Simulation summary

- orthorhombic Hf3CO2 (Immm), +1% biaxial strain in the (001) plane: CHGNet 0.3.0 (machine-learned potential) volume 13 Å³ per atom
- monoclinic Pb3Sn2CdTe6 (C2/m): hybrid DFT (HSE06) calculated band gap 0.4 eV
- tetragonal Zn2Al (I4/mmm): vdW-DF3-opt2 density of states within about 0.2 eV of the Fermi level 0.269 states/eV per atom, mean Fermi velocity 13.38 10⁵ m/s
- triclinic AgSb2F12 (P-1): HSE06+D3(BJ) formation energy -2.0 eV per atom
- RbCs2As (Fm-3m): SevenNet-l3i5 (machine-learned potential) formation energy -0.2 eV per atom
- AlB3P2As2 (P3m1): DFT (PBEsol) (remark: without LO-TO splitting) highest zone-center phonon 729 cm⁻¹
- hexagonal La2AuZnSi2 (P-6m2): DFT (r2SCAN) phonon-limited resistivity at 300 K 111 μΩ cm
- triclinic YVS4 (P-1), at 3 GPa: rVV10 volume 22 Å³ per atom
- orthorhombic CaYZn4 (Immm): HISS lowest optical phonon at the zone centre (negative if imaginary) -40.24 cm⁻¹
- monoclinic Y3LuGaB3 (Cm): MACE-MPA-0 (machine-learned potential) bulk modulus 58 GPa
- rhombohedral NaCO3 (R-3c): DFT (PBEsol) lowest optical phonon at the zone centre (negative if imaginary) 97.02 cm⁻¹
- tetragonal Sr2OTe (P4/nmm): PBEsol on HSE06 bands + spin-orbit coupling electron mobility at 300 K (mean over directions) 60.09 cm²/(V s), electron mobility at 300 K (in the basal plane) 74.91 cm²/(V s), electron mobility at 300 K (along c) 30.44 cm²/(V s)
- orthorhombic ordered Cd0.6Zn0.4Se0.4Te0.6 (Imm2), +1% biaxial strain in the (010) plane: hybrid DFT (HSE06) longest distance from Te to its first shell of neighbours 2.824 Å, strain normal to the (010) plane -0.816 %
- trigonal ordered Mg0.5Zn0.5S (P3m1), +2% uniaxial strain along [1-100]: DFT (PBEsol) volume 21 Å³ per atom
- tetragonal PtAlSi (P4/nmm), on the lattice of PtGaSi: HSE03+SOC density of states within about 0.2 eV of the Fermi level 0.272 states/eV per atom
- cubic Mo3Ag (Pm-3n): WC lowest optical phonon at the zone centre (negative if imaginary) 102.6 cm⁻¹